Simulation summary

| Compound | Symmetry | Case | Theory | Remark | Result | experiment |
|---|---|---|---|---|---|---|
| monoclinic PtPdSi2 | P2_1/m | - | SCAN | - | density of states within about 0.2 eV of the Fermi level 0.236 states/eV per atom | - |
| trigonal ZrNbSe4 | P-3m1 | - | DFT-LDA | - | density of states within about 0.2 eV of the Fermi level 0.483 states/eV per atom | - |
| hexagonal MgBi2 | P6/mmm | constrained to the AgBi2 lattice | DFT (PBEsol) | doubtful | density of states within about 0.2 eV of the Fermi level 0.592 states/eV per atom; mean Fermi velocity 8.878 10⁵ m/s | - |
| orthorhombic InCuNiSn | Pmm2 | - | DFT (PBE) | - | density of states within about 0.2 eV of the Fermi level 0.340 states/eV per atom | - |
| orthorhombic Cu3PBi | Pmm2 | - | DFT-LDA | - | density of states within about 0.2 eV of the Fermi level 0.369 states/eV per atom | - |
| Ti3Ir3GeSi2 | P-6 | +2% biaxial strain in the (0001) plane | rSCAN | - | density of states within about 0.2 eV of the Fermi level 0.808 states/eV per atom | - |
| orthorhombic W3GeSi5 | Fmm2 | at a pressure of 8 GPa | DFT (PBEsol) | - | density of states within about 0.2 eV of the Fermi level 0.086 states/eV per atom | - |
| trigonal PdNiSi | P3m1 | - | DFT (PBE) | - | density of states within about 0.2 eV of the Fermi level 0.418 states/eV per atom; Drude plasma energy (mean over directions) 5.472 eV; Drude plasma energy (in the basal plane) 5.607 eV; Drude plasma energy (along c) 5.191 eV; resistivity times mean free path, ρλ (mean over directions) 10.66 10⁻¹⁶ Ω m²; resistivity times mean free path, ρλ (in the basal plane) 10.49 10⁻¹⁶ Ω m² | - |
| tetragonal Ba2FeTaO6 | P4/mmm | sheared by +1.5% between the [001] and [110] axes | LDA+U | - | density of states within about 0.2 eV of the Fermi level 0.045 states/eV per atom; spin polarisation near the Fermi level 27.64 %; largest spin moment on one atom 4.138 μB | - |
| ZrHf2NbSi4 | Pmmm | - | DFT (PBEsol) | - | density of states within about 0.2 eV of the Fermi level 0.516 states/eV per atom | - |
| monoclinic IrRhPd2 | C2/m | -1% uniaxial strain parallel to [001] | DFT-LDA | - | density of states within about 0.2 eV of the Fermi level 1.440 states/eV per atom; mean Fermi velocity 3.459 10⁵ m/s | - |
| orthorhombic BaScInSi2 | Cmmm | (001) biaxial strain, ε∥ = +2.4%, ε⊥ = 0 | DFT-LDA | - | density of states within about 0.2 eV of the Fermi level 0.538 states/eV per atom | - |
| cubic CuSO4 | F-43m | - | PBE+D3(BJ) | - | density of states within about 0.2 eV of the Fermi level 0.954 states/eV per atom; spin polarisation near the Fermi level -98.63 %; largest spin moment on one atom 0.609 μB | CuSO4 (CuSO4 type, Pnma): ordered moment 0.8 μB (for Cu, neutron diffraction) |
| L12 Fe3Ni | - | - | DFT (PBE) | - | density of states within about 0.2 eV of the Fermi level 1.357 states/eV per atom; spin polarisation near the Fermi level 15.26 %; largest spin moment on one atom 1.878 μB | - |
| orthorhombic Ag3Sn4 | Amm2 | constrained to the Ag3In4 lattice | DFT (PBEsol) | - | density of states within about 0.2 eV of the Fermi level 0.418 states/eV per atom | - |
| Zr2SiGe | Pmn21 | - | DFT-LDA | - | density of states within about 0.2 eV of the Fermi level 0.229 states/eV per atom | - |
| tetragonal Ta2WMo2 | I4mm | ε_biax = -0.75% in the (001) plane | DFT (PBEsol) | - | density of states within about 0.2 eV of the Fermi level 0.496 states/eV per atom; energy relative to the unstrained cell 3.206 meV/atom; mean in-plane stress, positive in tension -3.744 GPa | - |
| tetragonal KNi2PBr | I4mm | at a pressure of 2 GPa | WC | - | density of states within about 0.2 eV of the Fermi level 0.701 states/eV per atom | - |
| Lu2FeAlO6 | I4/m | - | DFT (PBEsol) | not the ground state | density of states within about 0.2 eV of the Fermi level 0.553 states/eV per atom; spin polarisation near the Fermi level -66.08 %; largest spin moment on one atom 2.614 μB | - |
| orthorhombic Co2Cu2Al | Imm2 | under uniaxial strain of -1.5% in the [100] direction, other dimensions fixed | WC | - | density of states within about 0.2 eV of the Fermi level 0.657 states/eV per atom; spin polarisation near the Fermi level -36.32 %; largest spin moment on one atom 1.470 μB | - |
| rhombohedral Mo2N | R-3m | under uniaxial strain of +1.5% in the [0001] direction, other dimensions fixed | DFT-LDA | - | density of states within about 0.2 eV of the Fermi level 0.567 states/eV per atom; mean Fermi velocity 4.064 10⁵ m/s | - |
| orthorhombic ZrNb3 | Cmmm | ε_biax = -1.2% in the (001) plane | DFT (PBE) | - | density of states within about 0.2 eV of the Fermi level 1.571 states/eV per atom; mean Fermi velocity 3.601 10⁵ m/s | - |
| trigonal MoSi2C3 | P3m1 | - | DFT (PBE) | - | density of states within about 0.2 eV of the Fermi level 0.245 states/eV per atom; Drude plasma energy (mean over directions) 2.441 eV; Drude plasma energy (in the basal plane) 2.853 eV; Drude plasma energy (along c) 1.265 eV; resistivity times mean free path, ρλ (mean over directions) 29.24 10⁻¹⁶ Ω m²; resistivity times mean free path, ρλ (in the basal plane) 21.31 10⁻¹⁶ Ω m² | - |
| NiSi2 | Fm-3m | +2% uniaxial strain along [111] | DFT (PBE) | - | density of states within about 0.2 eV of the Fermi level 0.310 states/eV per atom; mean Fermi velocity 6.655 10⁵ m/s; energy relative to the unstrained cell 3.171 meV/atom; uniaxial stress, positive in tension 3.751 GPa | - |
| WTi2VSi4 | Pmm2 | -2.25% biaxial strain in the (001) plane, other dimensions held | DFT (PBE) | - | density of states within about 0.2 eV of the Fermi level 0.533 states/eV per atom; energy relative to the unstrained cell 20.87 meV/atom; mean in-plane stress, positive in tension -10.63 GPa | - |
| rhombohedral PbZnSe2 | R-3m | ε_biax = -3.6% in the (0001) plane | revPBE+D3(BJ) | doubtful | density of states within about 0.2 eV of the Fermi level 0.072 states/eV per atom | - |
| CaCu5-type LaNi5 | P6/mmm | ε_biax = +3% in the (11-20) plane | vdW-DF-C09 | - | density of states within about 0.2 eV of the Fermi level 1.200 states/eV per atom | - |
| monoclinic Sc5N4P | C2/m | - | LDA (VWN) | - | density of states within about 0.2 eV of the Fermi level 0.093 states/eV per atom | - |
| trigonal Pb4C3Ge | P3m1 | - | DFT (PBE) | - | density of states within about 0.2 eV of the Fermi level 0.287 states/eV per atom | - |
| trigonal AuTlAsCl | P3m1 | - | rev-vdW-DF2 | - | density of states within about 0.2 eV of the Fermi level 0.559 states/eV per atom | - |
| monoclinic Ti2PtNiSi4 | Pm | - | DFT (PBE) | - | density of states within about 0.2 eV of the Fermi level 0.374 states/eV per atom | - |
| HfCrN | Cmmm | - | r2SCAN meta-GGA | - | density of states within about 0.2 eV of the Fermi level 0.622 states/eV per atom; spin polarisation near the Fermi level 15.11 %; largest spin moment on one atom 1.989 μB | - |